Simulation summary

According to PBEsol+U, lithium nitrate [R-3c, no. 167] has a lowest zone-center optical phonon frequency (negative if imaginary) of 128.8 cm-1.
According to DFT-r2SCAN, ordered Cs0.5K0.5HS [Pm, no. 6] (+2% biaxial strain in the (100) plane, other dimensions held) has a lowest zone-center optical phonon frequency (negative if imaginary) of 37.62 cm-1, a direction-averaged optical dielectric constant of 2.637 and a directionally averaged long-wavelength refractive index of 1.624.
According to DFT-r2SCAN, Cs3RbLi2P2 [Pm] has a lowest zone-center optical phonon frequency (negative if imaginary) of 37.05 cm-1, a direction-averaged optical dielectric constant of 5.452 and a directionally averaged long-wavelength refractive index of 2.335.
According to r2SCAN+D3(BJ), ordered AlSI0.5Br0.5 [Cm, no. 8] (+1.2% shear strain between [010] and [100]) has a lowest zone-center optical phonon frequency (negative if imaginary) of 38.90 cm-1.
According to DFT-r2SCAN, CsKPdCl4 [Pmmm, no. 47] (-1.5% biaxial strain in the (001) plane) has a lowest zone-center optical phonon frequency (negative if imaginary) of 56.77 cm-1, a direction-averaged optical dielectric constant of 2.628 and a directionally averaged long-wavelength refractive index of 1.621.
At the DFT-r2SCAN level, ordered In0.6Al0.4P0.4Sb0.6 [R3m, no. 160] shows a lowest zone-center optical phonon frequency (negative if imaginary) of 27.96 cm-1.
According to DFT-PBEsol, PbZnSSe [P3m1, no. 156] has a lowest zone-center optical phonon frequency (negative if imaginary) of 46.79 cm-1.
According to SevenNet-0 (machine-learned potential), magnesium gallium selenide [Cmcm, no. 63] has a lowest zone-center optical phonon frequency (negative if imaginary) of -108.3 cm-1.
At the DFT-r2SCAN level, cinnabar-type mercury(II) telluride (+1% biaxial strain in the (11-20) plane) shows a lowest zone-center optical phonon frequency (negative if imaginary) of 20.20 cm-1.
According to PET-OMat-S (machine-learned potential), Rb2PBr5 [I4mm, no. 107] has a lowest zone-center optical phonon frequency (negative if imaginary) of 23.72 cm-1.
According to SevenNet-0 (machine-learned potential), SrCu2SiS4 [I-42m, no. 121] has a lowest zone-center optical phonon frequency (negative if imaginary) of 29.04 cm-1.
According to PET-OMAD-S (machine-learned potential), Al6AsSb5 [P3m1, no. 156] has a lowest zone-center optical phonon frequency (negative if imaginary) of 34.61 cm-1, a Tr(κL)/3 at 300 K of 24.95 W/m·K, a 300 K lattice thermal conductivity (LTC) transverse to the c axis of 26.69 W/m·K, a lattice thermal conductivity parallel to c (300 K) of 21.47 W/m·K and an isotropic average of the lattice thermal conductivity tensor at 300 K in the absence of isotopic disorder of 25.31 W/m·K.